Calculated properties

4H-SiC (000-1) covered by Eu; r2SCAN; interfacial energy 0.92 J m-2
P21/c La2Si2O7 (001) with an I41/a BaMoO4 (001) overlayer; r²SCAN+rVV10; W_sep 1.02 J m-2; shortest nearest-neighbour distance across the interface 2.22 Å; interface dipole Δ -0.16 eV
bilayer Na2Pt(OH)6; r²SCAN+rVV10 (remark: this method failed a lab check: normal stiffness); normal stiffness K_n 168.9 GPa/nm
P-6m2 TaN(10-10) on F-43m CdS(100); r²SCAN+rVV10; shortest nearest-neighbour distance across the interface 2.35 Å; interface dipole Δ 0.03 eV